When KBa₄Be₄Nb₂O₆(BO₃)₄ICl₂ [P4₂nm, no. 102] is calculated with r²SCAN, the bulk modulus is 62 GPa. When MgB2C [Amm2] is calculated with r²SCAN, the shear modulus is 116 GPa and the Young's modulus is 280 GPa.